Crystal  Symmetry  Case  Theory  Remark  Result
SiO2  Cc  +3% shear strain between [010] and [001]  WC  -  strain-induced change in total energy 0.919 meV per atom; stress in shear 0.695 GPa
NiPtTi2Si2  #160  +1.2% uniaxial strain along [11-20]  BLYP  -  strain-induced change in total energy 1.240 meV per atom; stress along the uniaxial loading direction (positive for tension) 2.131 GPa
fcc copper  -  -1.5% uniaxial strain along [001]  GFN1-xTB (tight binding)  -  strain-induced change in total energy 0.322 meV per atom; stress along the uniaxial loading direction (positive for tension) -0.504 GPa
HfTi3C4  #65  -1% biaxial strain in the (001) plane  GFN1-xTB (tight binding)  -  strain-induced change in total energy 2.944 meV per atom; mean biaxial stress (tension positive) -4.649 GPa
ZnHgCd4Te6  #156  +1% uniaxial strain along [0001]  DFT-r2SCAN  -  strain-induced change in total energy 0.590 meV per atom; stress along the uniaxial loading direction (positive for tension) 0.602 GPa
Sn7Ge7Si2  #156  -3% biaxial strain in the (10-10) plane, other dimensions held  PET-MAD-S 1.6 (machine-learned potential)  -  strain-induced change in total energy 20.94 meV per atom; mean biaxial stress (tension positive) -4.325 GPa
Al4Pd5Y  #123  +0.75% uniaxial strain along [100]  DFT-r2SCAN  doubtful: the k-mesh, or the interpolation on it, may be too coarse  strain-induced change in total energy 0.324 meV per atom; stress along the uniaxial loading direction (positive for tension) 0.861 GPa
Al4Cu5  #139  -2% uniaxial strain along [100]  EAM (force field)  -  strain-induced change in total energy 3.045 meV per atom; stress along the uniaxial loading direction (positive for tension) -3.939 GPa
Cu2Ca3O4Cl2  #139  +1% biaxial strain in the (100) plane  PET-OMat-S (machine-learned potential)  -  strain-induced change in total energy 0.915 meV per atom; mean biaxial stress (tension positive) 1.014 GPa
NiMn4Ta5  #123  +2% biaxial strain in the (001) plane  MACE-MPA-0 (machine-learned potential)  -  strain-induced change in total energy 12.67 meV per atom; mean biaxial stress (tension positive) 6.957 GPa
LiHg2InSe2S2  P-4  +2% biaxial strain in the (001) plane  PET-OMAD-S (machine-learned potential)  -  strain-induced change in total energy 2.496 meV per atom; mean biaxial stress (tension positive) 0.769 GPa
SiCl3  #148  -1.6% biaxial strain in the (0001) plane  rev-vdW-DF2  -  strain-induced change in total energy 1.613 meV per atom; mean biaxial stress (tension positive) -0.422 GPa
Ga3Zn4CuY2  #115  -1% biaxial strain in the (100) plane  r2SCAN+SOC  -  strain-induced change in total energy 2.176 meV per atom; mean biaxial stress (tension positive) -1.973 GPa
GaIn3Ag4Ba2  #115  +0.5% uniaxial strain along [110]  MACE-MPA-0 (machine-learned potential)  -  strain-induced change in total energy 0.043 meV per atom; stress along the uniaxial loading direction (positive for tension) 0.104 GPa
Ni4PdCo2Pt  #47  +1% uniaxial strain along [100]  EAM (force field)  -  strain-induced change in total energy 0.325 meV per atom; stress along the uniaxial loading direction (positive for tension) 0.911 GPa
Fe2CoMn3  P2/m  -0.5% biaxial strain in the (010) plane  CHGNet 0.3.0 (machine-learned potential)  -  strain-induced change in total energy 0.496 meV per atom; mean biaxial stress (tension positive) -1.380 GPa